[rev-vdW-DF2//r2SCAN+rVV10] (-111) face of β-ZrF4, reaction Zr* + 4 F* + 4 SiBr4(g) → Zr vacancy + ZrBr4(g) + 4 SiFBr3(g) at a top Zr atom (originally bonded to 6 F), surface area of 1.80 nm² per cell (remark: r2SCAN+rVV10 missed its lab check on which materials etch): overall reaction energy per removed atom = 0.95 eV
[RPBE//r2SCAN+rVV10] α-AlF3(01-12) at its fivefold site, reaction Al* + 3 F* + NMe3(g) → Al vacancy + AlF3(NMe3)(g) at a top Al atom (originally bonded to 5 F), 1.92 nm² cell (remark: not checked against measurements): overall reaction energy per removed atom = 1.73 eV
[RPBE//r2SCAN+rVV10] (01-12) GaF3 at the fivefold site, reaction Ga* + 3 F* + 2 H2(g) → Ga vacancy + GaH2F(g) + 2 HF(g) at a top Ga atom (originally bonded to 5 F), surface area of 2.01 nm² per cell (remark: r2SCAN+rVV10 missed its lab check on which materials etch): overall reaction energy per removed atom = 3.12 eV
[rev-vdW-DF2//r2SCAN+rVV10] fluorinated monoclinic ZrO2(-111), with 18.0 F per nm², reaction Zr* + 4 F* + 4 Htfac(g) → Zr vacancy + Zr(tfac)4(g) + 4 HF(g) (tfac = trifluoroacetylacetonate) at a top Zr atom (originally bonded to 6 F; already out on the surface, 6.4 Å from its lattice site), in a rebuilt form of the surface, 1.33 nm² cell (remark: r2SCAN+rVV10 missed its lab check on which materials etch; the surface has many rebuilt forms, and lower ones may exist; the surface is metastable, as it has a lower form): overall reaction energy per removed atom = 2.14 eV
[HSE06-D3(BJ)//r2SCAN+rVV10] SnF4(001), reaction Sn* + 4 F* + 2 C2H6(g) → Sn vacancy + SnF2(C2H5)2(g) + 2 HF(g) at a top Sn atom (originally bonded to 6 F), 1.65 nm² cell (remark: r2SCAN+rVV10 missed its lab check on which materials etch): overall reaction energy per removed atom = 4.86 eV
[HSE06-D3(BJ)//r2SCAN+rVV10] InF3(01-12), reaction In* + 3 F* + 2 CH3SH(g) → In vacancy + InF(SCH3)2(g) + 2 HF(g) at a top In atom (originally bonded to 6 F), 1.17 nm² cell (remark: r2SCAN+rVV10 missed its lab check on which materials etch): overall reaction energy per removed atom = 3.83 eV
[HSE06-D3(BJ)//r2SCAN+rVV10] HfF4 (-111), reaction Hf* + 4 F* + 3 SiH4(g) → Hf vacancy + HfH3F(g) + 3 SiH3F(g) at a top Hf atom (originally bonded to 6 F), surface area of 1.78 nm² per cell (remark: r2SCAN+rVV10 missed its lab check on which materials etch): overall reaction energy per removed atom = 6.19 eV
[RPBE//r2SCAN+rVV10] bulk ZnF2 crystal (P42/mnm), etch reaction ZnF2(s) + 2 H2O(g) → Zn(OH)2(g) + 2 HF(g) (remark: only r2SCAN+rVV10 has a lab check's verdict): overall reaction energy per removed atom = 1.90 eV